First-principles data

r2SCAN run on interstitial N at the Σ3 (112)[1-10] symmetric tilt grain boundary in L12 Al3Sc, solute coverage of 0.61 nm⁻² (remark: not checked against measurements) finished: ΔE_seg, most stable site, referenced to the like site in bulk Al3Sc (negative for binding) = -0.98 eV